Computed values

* single Ru adatom on the Cu(111) surface alloy with 25 at.% Sb in the outermost layer: transition-state theory on RPBE with r2SCAN+rVV10's prefactor (remark: not checked against measurements; the adatom is metastable, as it's lower once it enters or rearranges the surface; the added element's arrangement is assumed; the prefactor is assumed, and may be tenfold off) rate per path of the adatom exchange mechanism with a surface-layer atom at 25 °C 70 s⁻¹, rate per path of the adatom exchange mechanism with a surface-layer atom at 100 °C 9200 s⁻¹, rate per path of the adatom exchange mechanism with a surface-layer atom at 250 °C 2.4e+06 s⁻¹, rate per path of the adatom exchange mechanism with a surface-layer atom at 400 °C 5.2e+07 s⁻¹
* a single Zn adatom on Mo(100): transition-state theory on PBEsol (remark: the same calculation in r2SCAN+rVV10 missed its lab check on barriers; the prefactor is assumed, and may be tenfold off) rate per path of the adatom exchange mechanism with a surface-layer atom at 25 °C 3e-10 s⁻¹, rate per path of the adatom exchange mechanism with a surface-layer atom at 100 °C 8.6e-06 s⁻¹, rate per path of the adatom exchange mechanism with a surface-layer atom at 250 °C 1.1 s⁻¹, rate per path of the adatom exchange mechanism with a surface-layer atom at 400 °C 700 s⁻¹
* single Ta atom adsorbed on Ir(100): transition-state theory on RPBE with r2SCAN+rVV10's prefactor (remark: the same calculation in r2SCAN+rVV10 missed its lab check on barriers; the prefactor is assumed, and may be tenfold off) rate per path of the adatom exchange mechanism with a surface-layer atom at 25 °C 2.7e-07 s⁻¹, rate per path of the adatom exchange mechanism with a surface-layer atom at 100 °C 0.0017 s⁻¹, rate per path of the adatom exchange mechanism with a surface-layer atom at 250 °C 37 s⁻¹, rate per path of the adatom exchange mechanism with a surface-layer atom at 400 °C 9300 s⁻¹
* single Bi atom adsorbed on Rh(110): transition-state theory on RPBE with PBEsol's prefactor (remark: the same calculation in r2SCAN+rVV10 missed its lab check on barriers; the prefactor is assumed, and may be tenfold off) rate per path of the adatom exchange mechanism with a surface-layer atom at 25 °C 6.3e-06 s⁻¹, rate per path of the adatom exchange mechanism with a surface-layer atom at 100 °C 0.019 s⁻¹, rate per path of the adatom exchange mechanism with a surface-layer atom at 250 °C 170 s⁻¹, rate per path of the adatom exchange mechanism with a surface-layer atom at 400 °C 26000 s⁻¹